Simulation summary

## monoclinic BPd6 [C2/m], non-spin-polarized
DFT-r2SCAN results
formation energy per atom: -0.20 eV/atom